First-principles data

WTe2 (Pmn21), r2SCAN structure, axes a < b < c by r2SCAN+SOC (remark: without dispersion, so weakly bound layers or chains may lie too far apart; its Fermi surface is small, so slight doping could change this greatly) → vF (Fermi-surface average) 2.35 ×10⁵ m/s
B2 IrAl, r2SCAN structure by LAK → vF (Fermi-surface average) 9.09 ×10⁵ m/s
AgCdSb (F-43m, #216), r2SCAN structure by r2SCAN+SOC (remark: without dispersion, so weakly bound layers or chains may lie too far apart) → vF (Fermi-surface average) 8.79 ×10⁵ m/s
CaPtAs (I41md, #109), r2SCAN structure by r2SCAN+SOC → vF (Fermi-surface average) 4.74 ×10⁵ m/s
CrB-type SrGe (Cmcm), r2SCAN structure, axes c < a < b by LAK → vF (Fermi-surface average) 5.48 ×10⁵ m/s